DFT results

TiP-type zirconium monoarsenide (P63/mmc), neutral V_Zr, 32-atom cell
functional: DFT (PBE)
mean radial displacement of the defect's first coordination shell (positive outward): -0.082 Å
maximum atomic displacement in the host lattice: 0.138 Å

Si4Ge3Sn (Pm), neutral Ge vacancy (site 1 of 3), under +0.75% of biaxial strain in the (100) plane (on the ordered crystal's own axes), 32-atom cell
functional: DFT (PBE)
mean radial displacement of the defect's first coordination shell (positive outward): -0.480 Å
maximum atomic displacement in the host lattice: 2.035 Å